First-principles data

Formula & Case & Method & Remark & Quadrupole coupling C_Q of ¹¹⁵In [MHz] & Field-gradient asymmetry η \\
\hline
amorphous In-Ga oxide (In:Ga = 1:1) & In atom (bonded to 5 O; 3.53 Å from the defect) at interstitial H (charge -1; as H on metal; nearest metals Ga at 1.5 Å, In at 2.0 Å, In at 2.8 Å, Ga at 3.1 Å and In at 3.5 Å) & r2SCAN meta-GGA & such values missed their lab check, which had only other elements; a learned potential made the glass; usually not the lowest form at this charge & 311 & 0.45 \\
glassy InGaZnO4 & In atom (bonded to 5 O; 3.78 Å from the defect) at an O vacancy with one H 2.6 Å away (charge -1; as H on metal; the missing O was bonded to 1 In, 1 Ga and 1 Zn; the metals nearest to the vacant site are In at 1.5 Å, Ga at 1.6 Å, Ga at 2.6 Å, Ga at 3.5 Å and Ga at 3.6 Å) & r2SCAN meta-GGA & such values missed their lab check, which had only other elements; a learned potential made the glass; the structure isn't a minimum in HSE06; metals trap two of the electrons, and in HSE06 such forms are almost never as stable as charge +1 & 248 & 0.68 \\
amorphous In-Zn oxide (In:Zn = 2:1) & In atom (bonded to 4 O at 2.00 to 2.15 Å), defect-free, quenched sample 7 & r2SCAN meta-GGA & such values missed their lab check, which had only other elements; a learned potential made the glass; the sign means little, as η is near 1 & -249 & 0.91 \\
amorphous In-Ga-Zn-O (In:Ga:Zn = 3:2:1) & In atom (with a share of the trapped electrons; neighbours O at 2.10, 2.16 and 2.22 Å; nearest metal In at 2.90 Å; 1.87 Å from the defect) at an O vacancy (charge 0; the missing O was bonded to 3 In; nearest metals In at 1.9 Å, In at 1.9 Å, In at 2.5 Å, In at 3.0 Å and Ga at 3.4 Å) & HSE06 on r²SCAN geometries & such values missed their lab check, which had only other elements; a learned potential made the glass & 329 & 0.41 \\